Q: What does r2SCAN+rVV10 give for the (111) facet of cubic barium strontium gold arsenide (BaSrAuAs) (F-43m, no. 216) (outermost layer a half-occupied layer of Au, subsurface Sr, from the bulk band edges)?
A: The VBM depth below vacuum is 3.41 eV.

Task: estimate the r2SCAN+rVV10 with HSE06 band edges result for a Te-on-Zn antisite (Te_Zn) in trigonal Zn2TeSe (P3m1, no. 156) (site 1b at 1/3 2/3 0.47).
Answer: spectral width of the emission at T = 300 K (e⁻ capture, initial q = +1) 0.33 eV

Q: What does DFT-r2SCAN give for a statistically disordered mixed crystal of Cr0.25Fe0.75B4 (Pnnm, no. 58)?
A: The average magnitude of the local Cr spin moment (atomic spheres) is 0.39 μ_B and the average magnitude of the local Fe spin moment (atomic spheres) is 0.10 μ_B.

Task: estimate the r2SCAN with HSE06 band edges result for a Ba monovacancy (V_Ba) in 2H-BaNiO3 (in the growth that favours it most).
Answer: formation energy E_f of the defect with charge +2 for a Fermi level at the top of the valence band 3.83 eV, formation energy E_f of the defect with charge 0 for a Fermi level at the top of the valence band 5.43 eV and formation energy E_f of the defect with charge -2 for a Fermi level at the top of the valence band 6.77 eV

Q: What does DFT-HSE06 give for the (010) surface of InAl4Sb5 (Imm2) (ending in AlSb over InSb, from the bulk band edges)?
A: The conduction band minimum below the vacuum level is 3.43 eV.

Task: estimate the r2SCAN+rVV10 result for the (210) facet of maslovite (BiPtTe) (outermost layer a half-occupied layer of Pt, subsurface BiTe).
Answer: vacuum work function 4.49 eV

Task: estimate the r2SCAN with HSE06 band edges result for Ga incorporated on the Ti sublattice (Ga_Ti) in TiO2-B (site 4i at 0.19 0 0.78) (remark: further charges may be stable).
Answer: spectral width of the emission at T = 300 K (e⁻ capture, initial q = 0) 0.73 eV

Task: estimate the r2SCAN with HSE06 band edges result for interstitial O in Ag4SiO4 (P42/n).
Answer: E(-/0) - E_VBM 1.42 eV and E_CBM - E(-/0) 0.43 eV

Q: What does r2SCAN with HSE06 band edges give for interstitial Sc (Sc_i) in hexagonal Sc2O2S (P63/mmc, no. 194) (in the growth that favours it most)?
A: The formation energy ΔEf with the Fermi level at the center of the bandgap is 3.63 eV.

Q: What does r2SCAN+rVV10 with HSE06 band edges give for In on Se's site in Mg2In2Se5 (P-3m1) (site 2d at 1/3 2/3 0.4, in the growth that favours it most) (remark: further charges may be stable)?
A: The formation energy E_f of the defect with charge +1 for a Fermi level at the top of the valence band is 1.82 eV, the formation energy E_f of the defect with charge 0 for a Fermi level at the top of the valence band is 2.74 eV, the formation energy E_f of the defect with charge -1 for a Fermi level at the top of the valence band is 3.75 eV, the formation energy E_f of the defect with charge -2 for a Fermi level at the top of the valence band is 5.48 eV and the formation energy E_f of the defect with charge -3 for a Fermi level at the top of the valence band is 7.36 eV.

Task: estimate the DFT-r2SCAN result for monoclinic calcium ruthenium oxide (Ca4Ru2O9) (P21/c, no. 14).
Answer: formation energy -2.36 eV per atom

Q: What does DFT-HSE06 give for F incorporated on the S sublattice (F_S) in orthorhombic barium aluminum sulfide (BaAl4S7) (Pmn21, no. 31) (site 2a at 0 0.86 0.52)?
A: The E(-/+) - E_VBM is 3.10 eV and the E_CBM - E(-/+) is 1.05 eV.

Task: estimate the r2SCAN+U result for double perovskite Ca2CrTaO6 (010) (outermost layer 2 O, subsurface Ca).
Answer: E_surf 1.62 J/m^2

Q: What does r2SCAN with HSE06 band edges give for Sc incorporated on the Mg sublattice (Sc_Mg) in tetragonal MgF2 (in the growth that favours it most)?
A: The formation energy E_f of the defect with charge +1 for a Fermi level at the top of the valence band is -6.53 eV.

Q: What does r2SCAN+rVV10 give for a neutral C vacancy in C2H6BaN8O4 (C2/c) (C-rich)?
A: The energy of formation is 0.52 eV.

Q: What does DFT-HSE06 give for the vacancy–Y complex (V_Ca–Y_Ca) in fluorite CaF2 (remark: the host may rearrange around Y_Ca–v_Ca(+1); shallow levels aren't counted)?
A: The max. stable charge state is 1 e.

Q: What does r2SCAN+rVV10 give for the (001) facet of tetragonal barium gold sulfide (BaAu2S2) (I41/amd, no. 141) (outermost layer a half-occupied layer of BaS2, subsurface 2 Au)?
A: The E_surf is 0.71 J/m^2.

Task: estimate the DFT-HSE06 result for H at an interstitial site (H_i) in luzonite-type In3GaAs4 (P-43m, no. 215).
Answer: E(0/+) - E_VBM 0.58 eV and E_CBM - E(0/+) 0.00 eV

Task: estimate the r2SCAN with HSE06 band edges result for an As monovacancy (V_As) in cristobalite-type BAsO4 (remark: further charges may be stable).
Answer: E(2+/3+) - E_VBM 1.82 eV, E_CBM - E(2+/3+) 5.04 eV, E(+/2+) - E_VBM 1.95 eV, E_CBM - E(+/2+) 4.91 eV, E(-/+) - E_VBM 3.49 eV and E_CBM - E(-/+) 3.37 eV

Task: estimate the DFT-r2SCAN result for the (110) facet of orthorhombic strontium vanadium oxide (Sr3VO6) (Cmc21, no. 36) (outermost layer O, subsurface Sr and O, from the bulk band edges).
Answer: VBM depth below vacuum 4.91 eV

Task: estimate the r2SCAN with HSE06 band edges result for a Bi-on-O antisite (Bi_O) in monoclinic yttrium bismuth oxide (Y3BiO3) (C2/m, no. 12) (site 4i at 0.06 0 0.19) (remark: further charges may be stable).
Answer: E(-/0) - E_VBM 0.01 eV and E_CBM - E(-/0) 0.70 eV

Q: What does r2SCAN with HSE06 band edges give for F incorporated on the O sublattice (F_O) in monoclinic strontium dysprosium niobium oxide (Sr2DyNbO6) (P21/c, no. 14) (site 4e at 0.18 0.02 0.27) (remark: further charges may be stable)?
A: The ZPL position for hole capture by a center of charge 0 is 4.22 eV, the Franck-Condon shift dFC for capture of a hole by a center of charge 0 is 1.03 eV, the mean phonon energy Eph for capture of a hole by the 0 charge state is 77 meV, the Huang–Rhys factor (lower bound) for hole capture in the 0 charge state is 13.4, the classical barrier ΔEb for non-radiative hole capture in the 0 charge state is 2.47 eV and the photoluminescence peak energy for radiative recombination of a valence-band hole with the defect in charge state 0 is 3.19 eV.

Q: What does r2SCAN+rVV10 give for a neutral Te vacancy in pyrite-type MnTe2 (Pa-3) (Te-rich)?
A: The energy of formation is 1.39 eV.

Q: What does r2SCAN with HSE06 band edges give for an O-on-N antisite (O_N) in cubic Zn4P6ON12 (I-43m, no. 217) (in equilibrium with the phases into which the crystal would decompose)?
A: The formation energy E_f of the defect with charge +1 for a Fermi level at the top of the valence band is -1.70 eV, the formation energy E_f of the defect with charge 0 for a Fermi level at the top of the valence band is 2.00 eV and the formation energy E_f of the defect with charge -1 for a Fermi level at the top of the valence band is 6.34 eV.